With r2SCAN meta-GGA, we obtain for CeScS3 in Pnma (at 300 K) a κ$_{ph}$ ∥ a of 2.6 W/m-K, a lattice thermal conductivity along the b axis of 2.2 W/m-K and a κ$_{L}$,c of 2.0 W/m-K.